With r2SCAN+rVV10, we obtain for CaAu<sub>6</sub>P<sub>2</sub> (space group I4/mmm, no. 139) a width of the energy window where the principal components of Re ε differ in sign of 0.00 eV, a CIE 1976 a,b chroma of 1, a L* value of 77, an a* of 1, a b* of 0.00 and a minimum plasma energy over polarizations of 4.33 eV.
With HSE06 hybrid DFT, we obtain for InAlO<sub>3</sub> (space group P6<sub>3</sub>/mmc, no. 194) a theoretical lowest direct bandgap of 4.39 eV.
Calculations on KCu<sub>2</sub>S<sub>2</sub> (space group I4/mmm, no. 139) with DFT (PBEsol) yield an average volume per atom of 18.5 A^3/atom.
With r2SCAN meta-GGA, we obtain for LiNiH<sub>3</sub> (space group Pm-3m, no. 221) a ρ<sub>calc</sub> of 3.43 g/cm3, an E<sub>hull</sub> (compound itself excluded from the hull) of -20 meV per atom, an atomisation energy per atom of 2.94 eV/atom and a DOS(E<sub>F</sub>) of 0.14 per eV per atom.
Calculations on Ca<sub>2</sub>YH<sub>2</sub>F<sub>5</sub> (space group Imm2, no. 44) with r2SCAN meta-GGA yield a theoretical band-gap energy of 3.01 eV.
With r2SCAN meta-GGA, we obtain for SrMgIn<sub>6</sub> (space group Fm-3m, no. 225) a theoretical band-gap energy of 0.00 eV.
With HSE06 hybrid DFT, we obtain for Be<sub>6</sub>NbO<sub>7</sub>(BO<sub>3</sub>) (space group P2, no. 3) a theoretical band-gap energy of 3.45 eV.
Calculations on OsIr<sub>3</sub>B (space group P3m1, no. 156) with r2SCAN meta-GGA yield a formation energy of -0.05 eV/atom.